| Formula | Space group | Case | Functional | Remark | Result |
|---|---|---|---|---|---|
| ordered Ge₀.₂₅Si₀.₇₅O₂ | #65 | substitutional N on the O site (NO) (site 3 of 3), 6.25% N doping | HSE06@PBE | doubtful | calculated largest spacing between adjacent energy levels near the Fermi level 2.951 eV |
| W4Mo | R-3m | (0001) surface, 18.2 Å film | r²SCAN | - | workfunction 4.17 eV |
| ZnFeTe₂(112̄0) surface | #164 | 6.3 Å thick film | GGA-PBE | doubtful: it includes the strain energy of another functional's geometry | surface energy σ 0.47 J/m^2 |
| In₂AlN₃ | #44 | neutral Al-on-In antisite (AlIn), 30-atom host supercell | GGA-PBEsol | - | average outward movement of the atoms coordinating the defect site -0.210 Å; maximum change in position of a host atom 0.222 Å |
| TiIrO₄(010) surface | #14 | 9.2 Å thick film | GGA-PBEsol | - | mean nearest-neighbour distance 1.873 Å; height difference between the highest and lowest nuclei in the film 9.009 Å; shortest interatomic contact 1.804 Å |
| AgTaS₃ | #63 | neutral interstitial Cu (Cuᵢ), 30-atom host supercell | GGA-PBE | - | maximum change in position of a host atom 0.181 Å |
| WMo₂Si₆ | #71 | - | MACE-MPA-0 (machine-learned potential) | - | lowest optical phonon frequency at Γ (imaginary shown as negative) 130.7 cm⁻¹ |
| AuCuSn₈(010) surface | #21 | 17.4 Å thick film | GGA-PBEsol | doubtful | density of states N(E) averaged over approximately E_F ± 0.2 eV 0.497 states/eV per atom |